Calculated properties

When a neutral vacant C site in CY5 (#166) (24-atom host supercell) is calculated with HSE06 hybrid DFT, the density of states within about 0.4 eV of the Fermi level is 1.064 states/eV per atom.
We ran HSE12s on Ni on the Pd site (4-fold site) in IrPd3Sc2Si4 (#21) (substituted fraction x = 1/9) and found that its density of states within about 0.4 eV of the Fermi level is 0.323 states/eV per atom.
We ran optB88-vdW on IrPt4Pd3 (C2/m) and found that its density of states within about 0.4 eV of the Fermi level is 1.466 states/eV per atom.
We ran OFR2 on L12 Pt3Zn (#221) and found that its density of states within about 0.4 eV of the Fermi level is 0.766 states/eV per atom.
We ran HSE06 hybrid DFT on Hf on the Zr site in OY3Zr (#166) (substituted fraction x = 1/7) and found that its density of states within about 0.4 eV of the Fermi level is 1.020 states/eV per atom.
When Al3Ba2Ge4Mg (#115) is calculated with MS-PBEl, the density of states within about 0.4 eV of the Fermi level is 0.279 states/eV per atom.
We ran vdW-DF2 on Ge on the Al site in Al2C3Ti5 (#166) (substituted fraction x = 1/8) and found that its density of states within about 0.4 eV of the Fermi level is 0.359 states/eV per atom.
We ran r2SCAN meta-GGA on a neutral vacant Zr site (site 1 of 3) in Al12NbZr3 (#99) (64-atom host supercell) and found that its density of states within about 0.4 eV of the Fermi level is 0.274 states/eV per atom.
When Bi on the In site (site 1 of 6) in AgAu5In6Sn3 (#1) (substituted fraction x = 1/12) is calculated with mBEEF, the density of states within about 0.4 eV of the Fermi level is 0.336 states/eV per atom.
When a neutral vacant Au site in Ag5AuIn2 (#55) (32-atom host supercell) is calculated with DFT-LDA, the density of states within about 0.4 eV of the Fermi level is 0.304 states/eV per atom.
We ran r2SCAN meta-GGA on Ag2Ga2MgY2 (#12) and found that its density of states within about 0.4 eV of the Fermi level is 0.529 states/eV per atom, its shear modulus (Hill average) is 31.34 GPa, its Young's modulus (Hill average) is 82.08 GPa, its energy of mixing from Y2Ag2Ga3 and Y2Ag2Mg3 in the C2/m structure is -23.62 meV/atom, its Poisson's ratio (Hill average) is 0.309 and its longitudinal speed of sound in a polycrystal is 4.265 km/s.
We ran DFT (PBEsol) on Ta on the Y site in Mg2Y (#141) (substituted fraction x = 1/8) and found that its density of states within about 0.4 eV of the Fermi level is 0.956 states/eV per atom.